Within LDA (VWN), Heusler ZrCo2Sn (remark: doubtful: the smearing may have much effect on the result) is found to have a magnetization M of 0.42 Bohr magnetons per atom. Measurements on it find a saturation moment per atom of 0.378 μB (at 4.2 or 5 K).
Within AM05, CoPtAl2 in P4/mmm is found to have a magnetization M of 0.18 Bohr magnetons per atom.
Within DFT-PBE, Fe5CoSe6 in #164 is found to have a magnetization M of 1.07 Bohr magnetons per atom.
Rb3Mn2O4 in #63 was studied in DFT-r2SCAN, where its magnetization M equals 0.78 Bohr magnetons per atom.
Within DFT-PBEsol, Cs2RuCl6 in #225 (-0.75% uniaxial strain parallel to [001]) is found to have a magnetization M of 0.22 Bohr magnetons per atom.
CrVTe4 in #74 (at 2 GPa) was studied in AM05, where its magnetization M equals 0.62 Bohr magnetons per atom.
Within AM05+U, ErGa3 in #221 (at 10 GPa) is found to have a magnetization M of 0.74 Bohr magnetons per atom.
Within rVV10, PbMnCl6 in #51 (lattice fixed to that of PbTiCl6) is found to have a magnetization M of 0.48 Bohr magnetons per atom.
MgCrPBr in #25 ([010]–[001] shear strain: +4.5%) was studied in DFT (LDA), where its magnetization M equals 1.00 Bohr magnetons per atom.
FeCo2PdNi4 in P-4m2 was studied in RPBE, where its magnetization M equals 1.14 Bohr magnetons per atom.
Bi2AlFeO6 in #146 was studied in HSEsol (remark: not the ground state), where its magnetization M equals 0.50 Bohr magnetons per atom.
Within DFT-PBEsol, CaCoSi2O6 in C2/c (-1% uniaxial strain along [010]) is found to have a magnetization M of 0.30 Bohr magnetons per atom.